Calculated properties

Sn(SeO3)2 [P21/c], (001) surface, ending in SeO over O and O, from the bulk band edges / r2SCAN meta-GGA / ionization potential 7.4 eV
Al4Sb3As [P-43m], (210) surface, ending in half a plane of Al over Al and SbAs, from the bulk band edges / HSE06 hybrid DFT / ionization potential 5.1 eV
breyite (calcium metasilicate), (011) slab, terminated by O over CaO2, from the bulk band edges / r2SCAN meta-GGA / ionization potential 7.2 eV
Cd4TeSe2S(110) slab [I-42m], terminated by Cd over 2 Se, from the bulk band edges / HSE06 hybrid DFT / ionization potential 6.1 eV
orthorhombic Cu2BaS2(210) slab, terminated by Cu over Cu and Ba, from the bulk band edges / HSE06 hybrid DFT / ionization potential 4.3 eV
inverse trirutile WV2O6(100) slab, terminated by 3 O over V2W, from the bulk band edges / r2SCAN+U / ionization potential 6.3 eV
Be2BO3F(10-14) slab [R-3c], terminated by O over Be, from the bulk band edges / r2SCAN meta-GGA / ionization potential 8.5 eV
mikasaite (ferric sulfate), (10-14) slab, terminated by O over Fe2O3, from the bulk band edges / r2SCAN+U / ionization potential 8.2 eV
Y3SbO7(011) slab [Cmcm], terminated by O over 2 O, from the bulk band edges / r2SCAN meta-GGA / ionization potential 6.4 eV
In2Cs3Br9(0001) slab [P63/mmc], terminated by Cs over 3 Br, from the bulk band edges / HSE06 hybrid DFT / ionization potential 7.0 eV
ordered Ge0.1875Si0.8125(-211) slab [P1], terminated by Ge2Si6 over GeSi7, from the bulk band edges / r2SCAN meta-GGA / ionization potential 5.0 eV
ordered WSe1.5S0.5(0001) slab [P-6m2], terminated by Se over W, Se, Se, W, Se and S, from the bulk band edges / HSE06 hybrid DFT / ionization potential 5.2 eV
stillwellite-type BaBAsO5(21-30) slab, terminated by O (out of BaAsO) over O, BaAs (out of Ba2BAs2O), O, O (out of BO2), O (out of BaAsO), O, BaBAs (out of Ba2BAs2O), BO (out of BO2), 2 O, O, O, O, O, BO (out of BO2) and BaAsO, from the bulk band edges / r2SCAN meta-GGA / ionization potential 7.2 eV
ScYGeO5(11-2) slab [C2/c], terminated by O over O and O, from the bulk band edges / HSE06 hybrid DFT / ionization potential 7.5 eV
Mg3ZnO4 [Pmmm], (102) surface, ending in Mg3ZnO4 over Mg3ZnO4, from the bulk band edges / HSE06 hybrid DFT / ionization potential 5.7 eV
Sr2AgAuO4 [C2/m], (201) surface, ending in O over Sr2AgAuO2, from the bulk band edges / r2SCAN meta-GGA / ionization potential 4.3 eV
CuSi2P3(010) slab [Cc], terminated by CuSiP2 over Si2P2, from the bulk band edges / r2SCAN meta-GGA / ionization potential 4.9 eV
SnPb7Te8(311) slab [Fm-3m], terminated by 2 Pb (out of Pb3Sn) over half a plane of Te, half a plane of Pb and 4 Te, from the bulk band edges / r2SCAN+rVV10 / ionization potential 4.0 eV
Cs2PSe5(101) slab [P-1], terminated by Cs over 3 Se, from the bulk band edges / r2SCAN+rVV10 / ionization potential 4.3 eV
sodium aurate(010) slab [Cmcm], terminated by Na over 2 O, from the bulk band edges / HSE06 hybrid DFT / ionization potential 4.3 eV
AgCrHfS4 [Imma], (110) surface, ending in half a plane of Ag over S, from the bulk band edges / HSE06 hybrid DFT / ionization potential 6.0 eV
Y3LaSe6(100) slab [P21/m], terminated by Se over Y, from the bulk band edges / r2SCAN+rVV10 / ionization potential 5.1 eV
Sc3YO6(110) slab [Ia-3], terminated by ScO over O and Sc2O2, from the bulk band edges / r2SCAN meta-GGA / ionization potential 5.8 eV
SrGa2O4 [P21/c], (010) surface, ending in O over 2 O, from the bulk band edges / HSE06 hybrid DFT / ionization potential 7.8 eV